Task: estimate the PBEsol result for a two-dimensional (2D) nanosheet of CPH₆F.
Answer: calculated min. direct gap 4.507 eV